Calculated properties

HSE06 hybrid DFT predicts that a (0001) thin film of Ni₃Ta (≈13 Å thick, Ni → Co substitution at the outermost Ni sites) (remark: doubtful: the result may owe much to the strain of another method's geometry) has a work function of 4.75 eV.